amorphous form of InGaZnO4, O atom (bonded to 1 In, 1 Ga and 1 Zn; 3.54 Å from the defect) at an O vacancy (charge 0; the missing O was bonded to 2 In and 1 Ga; nearest metals In at 1.9 Å, In at 1.9 Å, Ga at 3.0 Å, In at 3.1 Å and Ga at 3.5 Å) by r²SCAN (remark: such values missed their lab check; a learned potential made the glass) => C_Q(¹⁷O) 5.13 MHz, quadrupole asymmetry parameter η 0.57